Crystal	Symmetry	Theory	Volume [Å³ per atom]
NaLiMgTe2	P3m1	r²SCAN	28.1
SrCaF2	R-3m	LDA	21.4